According to MACE-MPA-0 (machine-learned potential), MgLa2HfO6 (space group R-3) has a lowest zone-center optical phonon frequency (negative if imaginary) of -50.07 cm-1.
At the SevenNet-0 (machine-learned potential) level, hexagonal Mn₂InN (space group P6₃/mmc) (remark: not the ground state) shows a lowest zone-center optical phonon frequency (negative if imaginary) of -261.2 cm-1.
At the PBEsol level, LuFeSi (space group Cmcm) shows a lowest zone-center optical phonon frequency (negative if imaginary) of 102.9 cm-1.
According to PET-OMat-S (machine-learned potential), orthorhombic Rb₂PdS₂ (space group Cmc2₁) has a lowest zone-center optical phonon frequency (negative if imaginary) of 16.12 cm-1.
At the HSE06+D3(BJ) level, monoclinic C₃₂H₁₆O₆ (space group P2₁/c) (at 2 GPa) shows a lowest zone-center optical phonon frequency (negative if imaginary) of 23.44 cm-1.
At the PBEsol level, tetragonal Ag₂Ir₅ (space group I4/mmm) shows a lowest zone-center optical phonon frequency (negative if imaginary) of 61.60 cm-1.
At the PET-OMat-S (machine-learned potential) level, hexagonal VCu₃ (space group P6₃/mmc) (remark: not the ground state) shows a lowest zone-center optical phonon frequency (negative if imaginary) of 97.08 cm-1.
At the r2SCAN level, Ti7Sn (space group I4/mmm) (remark: doubtful) shows a lowest zone-center optical phonon frequency (negative if imaginary) of 77.21 cm-1.